According to MACE-MPA-0 (machine-learned potential), the (010) surface of Al2AsP (Pmc21) (13.6 Å film) has a surface energy of 0.63 J/m2.

According to GGA-PBEsol, a (110)-oriented surface of molybdenum arsenide (Mo5As4) (I4/m, no. 87) (t_film = 6.8 Å) has a mean distance to the nearest neighbour of 2.536 Å, a distance between the film's outermost nuclei of 4.757 Å and a shortest distance between two atoms of 2.500 Å.

According to HSE, a slab cut parallel to the (001) plane of rubidium calcium hydride (Rb2CaH4) (thickness ≈ 15 Å, Br substituted for the outermost H) has an electron affinity of 1.80 eV.

At the r²SCAN+rVV10 level, a neutral W vacancy (site 1 of 2) in W3MoS8 (Imm2) (24-atom cell) shows a calculated gap between filled and empty levels of 0.122 eV.

At the MACE-MPA-0 (machine-learned potential) level, cobalt copper silicide (Co4CuSi7) (P-43m, no. 215) shows a shear modulus (Hill average) of 44.75 GPa, a Young's modulus (Hill average) of 123.6 GPa, a highest zone-centre vibration of the computed cell of 347.6 cm⁻¹ and an energy of mixing from CoSi2 and CoCu2 in the Fm-3m structure of -34.32 meV/atom.

At the GGA-PBE level, a neutral Pd vacancy in LiPd (P-6m2) (36-atom cell, Li-rich) (remark: doubtful: it includes the strain energy of another functional's geometry) shows a formation energy of 0.85 eV.

At the PET-OMat-S (machine-learned potential) level, Al2AsSb (R3m) shows a volume of 26.8 Å³/atom.

According to LDA, a two-dimensional crystal of beta-GaS (4-layer) has an electron affinity of 4.35 eV.

At the GGA-PBEsol level, a cadmium-on-aluminum substitution (site 5 of 6) in Al6P2AsSb3 (Pmm2, no. 25) (1 in every 24 substituted) (remark: doubtful) shows a net spin moment of the cell of 0.091 μB and a largest spin moment on one atom of 0.007 μB.

According to LDA, the (11-20) surface of TiSi3C4 (P3m1) (7.8 Å film) has an electron affinity of 4.22 eV.

According to GGA-PBEsol, a neutral vacant hydrogen site (14-fold site) in lanthanum hydride (La2H5) (I41/amd, no. 141) (28-atom simulation cell) has a mean outward shift of the defect site's first shell of neighbours of -0.023 Å and a largest shift of a host atom of 0.066 Å.

At the r²SCAN level, a neutral vacant tellurium site in SnSb2S2Te2 (R-3m, no. 166) (28-atom cell, chemical potentials of the pure elements) shows a formation energy of -0.28 eV.

According to GGA-PBE, a hafnium-on-titanium substitution in a sheet of titanium selenide (TiSe2) (Hf doping level: 8.33%) has a height between the outermost atoms of 3.157 Å, a mean distance from the doped site to its 6 nearest neighbours of 2.655 Å and a change in area per atom of 1.320 %.

At the GGA-PBEsol level, a neutral vacant iridium site in rutile IrO2 (24-atom simulation cell) shows a density of states within about 0.4 eV of the Fermi level of 0.544 states/eV per atom.

Measurements on InN (P63mc) find an electron affinity of 5.8 eV (approximate value). At the PBE+D3 level, cubic InN(110) surface (t_film = 10.6 Å) shows an electron affinity of 4.81 eV.

According to GGA-PBEsol, the (001) surface of MnS2 (Fd-3m) (9.3 Å film) has a surface energy of 0.60 J/m2.

At the GGA-PBE level, a neutral Te vacancy (next to 6 Pb) in Pb5CdTe6 (P-1) (24-atom cell, from the pure elements) shows a formation energy of 1.99 eV.

At the PBE+D3(BJ) level, W2MoS6 (P1) shows a lattice constant a of 3.156 Å, a lattice constant b of 6.296 Å and a lattice constant c of 8.352 Å.

At the r²SCAN level, cubic Rb2PtI6(111) surface (t_film = 12.9 Å) shows a surface energy of 0.07 J/m2.

At the MACE-MPA-0 (machine-learned potential) level, a copper-on-nickel substitution in platinum nickel silicide (PtNiSi2) (Pmc21, no. 26) (1 in every 8 substituted) shows a substitution energy of 1.34 eV.

At the CHGNet 0.3.0 (machine-learned potential) level, BAl2P2As(100) surface (Imm2, no. 44) (t_film = 3.7 Å) shows a surface energy of 0.44 J/m2.

At the MACE-MPA-0 (machine-learned potential) level, a neutral vacant nitrogen site (site 6 of 6) in lanthanum scandium indium nitride (La3Sc2InN6) (P3m1, no. 156) (36-atom cell, chemical potentials of the pure elements) shows a formation energy of 1.76 eV.

According to WC, AlIn3Sb4 (P-43m) (remark: doubtful: it includes the strain energy of another functional's geometry) has an energy of mixing from AlSb and InSb in the F-43m structure of 7.701 meV/atom.

At the r²SCAN level, silver tantalum niobium oxide (Ag2TaNbO6) (R3, no. 146) shows a bulk modulus of 162 GPa.

According to GGA-PBEsol, indium gallium arsenide (InGa2As3) (Imm2, no. 44) (remark: doubtful: the gap is so narrow that the bands may be crossed or inverted) has a calculated band gap of 0.03 eV.

At the GGA-PBEsol level, tin silicide (SnSi2) (P3m1, no. 156) shows a lattice constant a of 4.105 Å and a lattice constant c of 20.15 Å.

According to MACE-MPA-0 (machine-learned potential), a neutral vacant carbon site (next to 3 Nb and 3 Ta) in ordered Ta0.5Nb0.5C (R-3m, no. 166) (32-atom cell, chemical potentials of the pure elements) has a formation energy of 0.18 eV.

At the PET-OMAD-S+D3(BJ) (machine-learned potential) level, a (010)-oriented surface of strontium tin sulfide (SrSnS3) (Pnma, no. 62) (t_film = 5.8 Å) shows a surface energy of 0.88 J/m2.

At the r²SCAN level, ordered Cd0.5Zn0.5Te(11-20) surface (P3m1, no. 156) (t_film = 4.4 Å) shows an ionization energy of 5.85 eV.

At the SevenNet-l3i5 (machine-learned potential) level, the Mg-Au compound Mg3Au (P63/mmc, no. 194) shows a formation energy of -0.39 eV/atom.

According to GGA-PBE, a (001) film of InCl (about 9 Å thick) has an ionization energy of 5.23 eV.

At the GGA-PBE level, scandium tantalum lead germanide (ScTaPbGe3) (C2, no. 5) shows a density of states within about 0.4 eV of the Fermi level of 0.424 states/eV per atom.